First-principles data

Compound & Symmetry & Functional & Result \\
\hline
orthorhombic Tl₃Br₂Cl & No. 71 & r²SCAN+rVV10 & Tl 6s electron count per atom (filled states) 1.9; occupied Tl 6s band centre relative to the VBM -3.86 eV; Tl 6p electron count per atom (filled states) 0.8; Br 4p electron count per atom (filled states) 5.4; occupied Br 4p band centre relative to the VBM -2.04 eV; Cl 3p electron count per atom (filled states) 5.4 \\
monoclinic K₃Tm(PO₄)₂ & No. 11 & DFT-r2SCAN & bulk modulus 62 GPa \\
rhombohedral CsRb₂TlCl₆ & No. 148 & r²SCAN+rVV10 shifted to the HSE06 gap & long-wavelength index of refraction 1.67; electronic dielectric constant 2.79; n at 589 nm 1.71; long-wavelength birefringence 0.009; birefringence (λ = 589 nm) 0.009; Abbe's number 24 \\
Ac3AsS5Cl2 & Cc & r²SCAN+rVV10 & shortest As–S bond length 2.27 Å; shortest Ac–S bond length 2.90 Å; shortest Ac–Cl bond length 3.02 Å \\